Calculated properties

With RPBE//r2SCAN+rVV10, we obtain for the etch step Cl2(g) → Cl (held as an anion, near the surface but with no covalent bond to it) + Cl (on the site's neighbour Si and the site's own Si), with the surface's Si-Si (the named bond) parted (the first reaction of Cl2 near the Si-Si back bond of (*Ge)(*Si)SiCl2; once the site has reacted with 1 Cl2; Ge in place of one of the site's Si neighbours) on Cl-terminated Si(100)-(2×1) (one Cl per dimer atom) (1.18 nm² slab model) (remark: r2SCAN+rVV10 missed its lab check on barriers; another bond may react more easily; includes the strain of a crowded layer) a forward barrier from the adsorbed state of 1.37 eV, a transition-state energy relative to the separated reactants of 1.51 eV, an energy barrier for the reverse reaction of 0.16 eV and a ΔE‡_overall (maximum of E_j − E_i with state j after state i) of 1.51 eV.
With rev-vdW-DF2//r2SCAN+rVV10, we obtain for the etch step (*O)SiF3 + H2O(g) → *OH + SiF3(OH)(g) (H2O breaking the last Si-O back bond; once the site has reacted with 1 HF) on α-quartz SiO2(0001) with 9.7 F per nm² (1.44 nm² cell) (remark: r2SCAN+rVV10 missed its lab check on barriers) a forward barrier from the adsorbed state of 1.05 eV, a transition-state energy relative to the separated reactants of 0.77 eV and an activation energy of the reverse reaction starting from the adsorbed products of 1.11 eV.
With HSE06-D3(BJ)//r2SCAN+rVV10, we obtain for the etch step (*Ge)GeF3 → *GeF + GeF2(g) (GeF2 leaving; once the site has reacted with 2 HF) on H-terminated Ge(100)-(2×1) (one H per dimer atom) (1.28 nm² slab model) (remark: r2SCAN+rVV10 missed its lab check on barriers) a reaction barrier height of 1.13 eV and a maximum energy increase from any state to any later state along the reaction path, counting desorption of 1.23 eV.
Calculations on the etch step (*N)2(*NH)Ge(NH2) + HCl(g) → (*N)2(*NH)GeCl + NH3(g) (HCl replacing NH2; Ge in place of the reacting Si atom) on β-Si3N4(0001) with 6.0 NH2 and 6.0 NH per nm² (1.50 nm² cell) with HSE06-D3(BJ)//r2SCAN+rVV10 with a CCSD(T) cluster correction (remark: r2SCAN+rVV10 missed its lab check on barriers; a higher saddle may lie on the way; a proton is already shared or passed in the adsorbed state; the saddle covers only a later part of the step) yield a forward barrier from the adsorbed state of 1.42 eV and a maximum energy increase from any state to any later state along the reaction path, counting desorption of 1.42 eV.
Calculations on the ligand transfer F* + Ga(NMe2)3 → NMe2* + GaF(NMe2)2, which hands NMe2 to a top Al atom (originally bonded to 2 O and 2 F) on a-Al₂O₃ with 7.2 F/nm² (A = 1.11 nm² per surface cell) with HSE06-D3(BJ)//r2SCAN+rVV10 (remark: r2SCAN+rVV10 missed its lab check on barriers; a higher saddle may lie on the way; one patch of a glass that a learned potential made; the surface is metastable, as it has a lower form) yield an activation energy E_a, referenced to the adsorbed state of 1.20 eV, a transition-state energy relative to the separated reactants of -1.01 eV, an activation energy of the reverse reaction, measured from the adsorbed products of 0.22 eV and a highest overall barrier between any state and a later state, with the desorption step counted of 2.39 eV.